Simulation summary

According to HSE06 ΔSCF on r2SCAN+rVV10 geometries, a C atom (in C2H5S; bonded to 2 H, C and S) of the adsorbed product of the step OH* + EtSH → SEt* + H2O on hydroxylated (111)-oriented slab of bixbyite In2O3 with 3.4 bridged OH groups per nm² (adsorbate coverage of 0.56 per nm²) (remark: its lab check passed, but had no case like this; the product may have lower forms) has a core-level C 1s binding energy (from the vacuum level of the adsorbate-free surface, calibrated to one measured line) of 289.65 eV.
According to PBEsol ΔSCF on r2SCAN+rVV10 geometries, a C atom (bonded to 3 H and Si; one of 2 alike) of intact adsorbed SiMe2Cl2 on bare Si(100), with buckled dimers (p(2×2)) (coverage 0.85 per nm²) (remark: its lab check passed, but had no case like this; at best metastable, as a reacted form is lower) has a core-level C 1s binding energy (from the vacuum level of the adsorbate-free surface, calibrated to one measured line) of 289.85 eV.
At the r2SCAN ΔSCF on r2SCAN+rVV10 geometries level, a C atom (in C13H17HfO; bonded to H, 2 C and Hf; C-C 1.41 to 1.42 Å, C-Hf 2.55 Å; one of 4 alike) of the adsorbed product of the step O-H* + Hf(MeCp)2Me(OMe) → O-Hf(MeCp)2(OMe)* + CH4 on hydroxylated α-Al2O3(0001) slab carrying 15.3 bridging OH groups per square nanometer of surface (adsorbate coverage of 0.73 per nm²) (remark: its lab check passed, but had no case like this; the product may have lower forms) shows a core-level C 1s binding energy (from the vacuum level of the adsorbate-free surface, calibrated to one measured line) of 288.14 eV.
At the r2SCAN ΔSCF on r2SCAN+rVV10 geometries level, a C atom (in C2H5; bonded to 3 H and C) of the adsorbed product of the step ZnEt2 → ZnEt* + Et* on bare Ru(0001) (coverage 0.99 per nm²) (remark: its lab check passed, but had no case like this; the product may have lower forms) shows a core-level C 1s binding energy (from the Fermi level, calibrated to one measured line) of 284.43 eV.
According to r2SCAN ΔSCF on r2SCAN+rVV10 geometries, a C atom (bonded to 2 Ni and 3 Al of the surface) of reacted CF (split into C (on Al and Ni) and F (on Al)) on clean NiAl(110) (adsorbate coverage of 1.08 per nm²) (remark: its lab check passed, but had no case like this; other products may be lower) has a core-level C 1s binding energy (from the Fermi level, calibrated to one measured line) of 282.44 eV.
At the r2SCAN ΔSCF on r2SCAN+rVV10 geometries level, a C atom (in C3NiO3; bonded to O and Ni, and to Ni of the surface) of reacted Ni(CO)4 (split into C3NiO3 (on Ni and Si) and CO (on Ni)) on bare NiSi(010), in the setting Pnma, whose b is the shortest axis (coverage 0.89 per nm²) (remark: its lab check passed, but had no case like this; the thin slab distorts; the surface is metastable, as it has a lower form; other products may be lower) shows a core-level C 1s binding energy (from the Fermi level, calibrated to one measured line) of 286.08 eV.
At the r2SCAN ΔSCF on r2SCAN+rVV10 geometries level, a C atom (in C4H12NO3Si; bonded to 2 H, O and N) of the adsorbed product of the step O-SiMe2(NMe2)* + O3 → O-SiMe2(NMeCH2-OOOH)* (earlier: SiMe2(NMe2)2 binds at O-H and loses NMe2 as HNMe2) on (101) surface of α-cristobalite SiO2 with a single-silanol density of 4.9 nm⁻² (adsorbate coverage of 0.61 per nm²) (remark: its lab check passed, but had no case like this; the product may have lower forms) shows a core-level C 1s binding energy (from the vacuum level of the adsorbate-free surface, calibrated to one measured line) of 293.33 eV.
At the RPBE ΔSCF on r2SCAN+rVV10 geometries level, a C atom (in C6H14NSi; bonded to H, N and 2 C; one of 2 alike) of reacted SiH3(NiPr2) (split into C6H14NSi (on Ir) and 3 × H (on Ir)) on bare Ir(111) (coverage 0.98 per nm²) (remark: its lab check passed, but had no case like this; other products may be lower; the hole is probably overscreened in this small cell; a charge-transfer final state, so the main line may lie higher) shows a core-level C 1s binding energy (from the Fermi level, calibrated to one measured line) of 285.89 eV.
According to PBEsol ΔSCF on r2SCAN+rVV10 geometries, a C atom (in C5MoO5; bonded to O and Mo; one of 3 alike) of the adsorbed product of the step Mo(CO)6 → Mo(CO)5* + CO* on pristine tungsten (110) substrate (adsorbate coverage of 0.88 per nm²) (remark: its lab check passed, but had no case like this; the product may have lower forms) has a core-level C 1s binding energy (from the Fermi level, calibrated to one measured line) of 285.91 eV.
According to HSE06 ΔSCF on r2SCAN+rVV10 geometries, a C atom (in C8H21HfN2O; bonded to 3 H and C; one of 4 alike) of the adsorbed product of the step O-Hf(NEt2)3* + H2O → O-Hf(NEt2)2(OH)* + HNEt2 (earlier: Hf(NEt2)4 binds at O-H and loses NEt2 as HNEt2) on hydroxylated monoclinic HfO2(-111) surface (2.3 terminal OH/nm², 2.3 bridging OH/nm²) (adsorbate coverage of 0.76 per nm²) (remark: its lab check passed, but had no case like this; the product may have lower forms) has a core-level C 1s binding energy (from the vacuum level of the adsorbate-free surface, calibrated to one measured line) of 289.73 eV.
According to HSE06 ΔSCF on r2SCAN+rVV10 geometries, a C atom (bonded to 3 H and C; one of 4 alike) of gaseous (diisopropylamino)silane (SiH3(NiPr2)) (isolated-molecule calculation) has a core-level C 1s binding energy (from the vacuum level, calibrated to one measured line) of 290.33 eV and a core-level C 1s binding-energy shift (relative to C bonded to 4 H in gaseous CH4) of -0.51 eV.
According to r2SCAN ΔSCF on r2SCAN+rVV10 geometries, a C atom (bonded to 2 O, and to 2 Mo of the surface) of intact adsorbed CO2 on Mo(110) with one threefold-site O atom per two top-layer Mo atoms (2×1 periodicity) (adsorbate coverage of 0.89 per nm²) has a core-level C 1s binding energy (from the Fermi level, calibrated to one measured line) of 286.06 eV.
At the r2SCAN ΔSCF on r2SCAN+rVV10 geometries level, a C atom (bonded to 3 H and C; one of 6 alike) of gaseous tris(acetylacetonato)rhodium (Rh(acac)3) (isolated-molecule calculation) (remark: its lab check passed, but lacked some of these elements) shows a core-level C 1s binding energy (from the vacuum level, calibrated to one measured line) of 290.36 eV, a core-level C 1s binding-energy shift (relative to C bonded to 4 H in gaseous CH4) of -0.48 eV, an initial-state part of the C 1s shift (relative to C bonded to 4 H in gaseous CH4) of 0.49 eV and a final-state (screening) part of the C 1s shift (relative to C bonded to 4 H in gaseous CH4) of -0.97 eV.
According to RPBE ΔSCF on r2SCAN+rVV10 geometries, a C atom (bonded to 3 H and O) of gaseous methoxo(methyl)bis(methylcyclopentadienyl)zirconium (Zr(MeCp)2Me(OMe)) (isolated-molecule calculation) (remark: its lab check passed, but lacked some of these elements) has a core-level C 1s binding energy (from the vacuum level, calibrated to one measured line) of 291.59 eV and a core-level C 1s binding-energy shift (relative to C bonded to 4 H in gaseous CH4) of 0.74 eV.
According to r2SCAN ΔSCF on r2SCAN+rVV10 geometries, a C atom (in C3H9Si; bonded to 3 H and Si; C-Si 1.87 Å) of the adsorbed product of the step SiMe3(NMe2) → SiMe3* + NMe2* on clean (110) face of TiO2 in the rutile structure (adsorbate coverage of 0.87 per nm²) (remark: its lab check passed, but had no case like this; the product may have lower forms) has a core-level C 1s binding energy (from the vacuum level of the adsorbate-free surface, calibrated to one measured line) of 289.78 eV.
According to PBEsol ΔSCF on r2SCAN+rVV10 geometries, a C atom (bonded to 3 H and C; one of 6 alike) of gaseous bis(tert-butylamino)silane (SiH2(NHtBu)2) (isolated molecule) has a core-level C 1s binding energy (from the vacuum level, calibrated to one measured line) of 290.17 eV and a core-level C 1s binding-energy shift (relative to C bonded to 4 H in gaseous CH4) of -0.67 eV.